Computed values

## bare C54-TiSi2(001), surface Ti atom (bonded to 8 Si, and to Br of the adsorbate; 0.1 Å above the adsorbate-free surface's top heavy atom; one of 2 alike) beside intact adsorbed TiBr4, coverage 0.64 per nm²
r2SCAN+rVV10 results
remark: the thin slab distorts; the surface is metastable, as it has a lower form; partly dissociated, with a bond stretched by over 18%
shortest Ti–Si bond length: 2.60 angstrom
Ti-Si bond length (max): 2.85 angstrom
surface–adsorbate Ti–Br bond length: 2.71 angstrom